First-principles data

Compound	Space group	System	Functional	Remark	Result
alpha-phase Al2O3 with a clean exposed (1-102) plane	-	ordered monolayer of the alcohol C8H18O (R-OH → RO* + H*, R = octyl, H* on a surface anion), 4.11 molecules per square nanometre, with 1 in the computational cell	BEEF-vdW on rev-vdW-DF2 geometries	this kind of calculation missed its lab check; such changes were mostly too negative	change in work function on coating (the step in the vacuum level, with no band bending) -0.41 eV
wurtzite InN	P63mc	Ta on In's site, charge +2, no free-carrier scattering, 1e20 defects/cm³, averaged over directions	HSE06 (partly with r²SCAN force constants) + T-matrix and Boltzmann transport	the same calculation in r2SCAN missed its lab check on dopants that give free carriers; the defect's scattering is probably a little low; from a small supercell, whose images affect the defect strongly	reduction of the lattice thermal conductivity at 300 K 42 %; added thermal resistivity at 300 K 5.6 m K/kW
reaction Mo(N(CH3)2)4(g) + SiH2Cl2(g) → Mo(N(CH3)2)3(SiHCl2)(g) + HN(CH3)2(g)	-	-	PW6B95-D3(BJ)//ωB97X-D3(BJ)	not checked against measurements	reaction enthalpy at 298 K 15.6 kJ/mol
H3PO4-assisted Si-O hydrolysis step in aqueous etching of SiO2 (modeled by the SiF3-OSiF3 cluster)	-	3 additional explicit H₂O, etchant at 1 mol L⁻¹, alternative pathway (associative) rather than the lowest found	PBE0-D3(BJ)/SMD//B3LYP-D4	this method missed its lab check; rough, as a constrained structure stands in for a saddle; the vibrations don't confirm a saddle	Gibbs energy barrier at 25 °C (largest rise from the reactants or any minimum reached first) 37.1 kJ/mol